DFT results

We ran r2SCAN+rVV10 on an inhibitor layer of hexafluoroacetylacetone (enol) (bound by Hhfac → C5HO2F6* + ½ H2) on bare copper(111) (supercell area 1.48 nm², surface density 0.7 molecules per nm²) and found that its fraction of the surface covered by the molecules' van der Waals spheres is 0.26, its diameter of the widest opening is 9.5 Å and its mean height of the molecules' top atoms above the surface is 5.0 Å.
We ran r2SCAN+rVV10 on an inhibitor layer of pivalic acid (bound by tBuCOOH + OH* → C5H9O2* + H2O) on a-Al2O3 slab with 7.2 surface OH per nm² (supercell area 1.11 nm², surface density 0.9 molecules per nm²) (remark: one patch of a glass that a learned potential made; the slab has a lower form) and found that its fraction of the surface covered by the molecules' van der Waals spheres is 0.27, its diameter of the widest opening is 8.4 Å and its mean height of the molecules' top atoms above the surface is 3.3 Å.
We ran r2SCAN+rVV10 on an inhibitor layer of pyrrole (bound by pyrrole + OH* → C4H4N* + H2O) on a-HfO2 slab with 6.7 surface OH per nm² (supercell area 1.19 nm², surface density 0.8 molecules per nm²) (remark: one patch of a glass that a learned potential made) and found that its fraction of the surface covered by the molecules' van der Waals spheres is 0.17, its diameter of the widest opening is 9.2 Å and its mean height of the molecules' top atoms above the surface is 2.8 Å.
When an inhibitor layer of imidazole (bound by imidazole → imidazole*) on a-SiO2 slab with 4.1 surface OH per nm² (supercell area 1.45 nm², surface density 0.7 molecules per nm²) is calculated with r2SCAN+rVV10 (remark: one patch of a glass that a learned potential made; the slab has a lower form; this layer may not form), the fraction of the surface covered by the molecules' van der Waals spheres is 0.19, the diameter of the widest opening is 10.4 Å and the mean height of the molecules' top atoms above the surface is 0.5 Å.
When an inhibitor layer of iodoethane (bound by EtI → C2H4* + I* + ½ H2) on bare tungsten(110) (supercell area 1.48 nm², surface density 0.7 molecules per nm²) is calculated with r2SCAN+rVV10 (remark: the first product reacted further), the fraction of the surface covered by the molecules' van der Waals spheres is 0.21, the diameter of the widest opening is 9.1 Å and the mean height of the molecules' top atoms above the surface is 2.7 Å.
When an inhibitor layer of butanoic acid (bound by nPrCOOH + NH2* → C4H7O2* + NH3) on a-Si3N4 surface bearing 4.3 NH2 groups and 4.3 NH groups per nm² (supercell area 1.16 nm², surface density 0.9 molecules per nm²) is calculated with r2SCAN+rVV10 (remark: one patch of a glass that a learned potential made; the slab has a lower form), the fraction of the surface covered by the molecules' van der Waals spheres is 0.24, the diameter of the widest opening is 8.4 Å and the mean height of the molecules' top atoms above the surface is 3.5 Å.
When an inhibitor layer of diethyl disulfide (bound by Et2S2 → 2 C2H5S*) on bare molybdenum(110) (supercell area 1.54 nm², surface density 0.7 molecules per nm²) is calculated with r2SCAN+rVV10, the fraction of the surface covered by the molecules' van der Waals spheres is 0.24, the diameter of the widest opening is 8.9 Å and the mean height of the molecules' top atoms above the surface is 5.1 Å.
When an inhibitor layer of trimethylamine (bound by NMe3 → C3H8N* + ½ H2) on bare ruthenium(0001) (supercell area 1.57 nm², surface density 0.6 molecules per nm²) is calculated with r2SCAN+rVV10, the fraction of the surface covered by the molecules' van der Waals spheres is 0.18, the diameter of the widest opening is 9.8 Å and the mean height of the molecules' top atoms above the surface is 4.0 Å.